Computed values

c-Si, (Co_{i}–Zn_{Si}) defect complex, charge -1, spin 1, about C3v symmetry, nucleus: Si with 4 Si at 2.34 to 2.39 Å and 1 Co at 2.48 Å, 2.48 Å from the atom with the most spin, mean of 3 alike | hybrid DFT (HSE06) | Voronoi atomic spin population ρ: 0.013 electrons | spin-up minus spin-down s occupation in the atom's PAW sphere: 0.001 electrons | spin-up minus spin-down p occupation in the atom's PAW sphere: 0.011 electrons | d-projected spin magnetization within the atom's PAW sphere: -0.003 electrons
HfZrO4 (Pc), Ga on Hf's site next to W on Hf's site, polar orthorhombic phase, Hf and Zr in alternate (001) planes, charge -2, spin 3/2, about C1 symmetry, nucleus: W with 6 O at 2.05 to 2.20 Å, part of the defect and with the most spin | DD-PBE0 on HSE06 geometries | Voronoi atomic spin population ρ: 2.182 electrons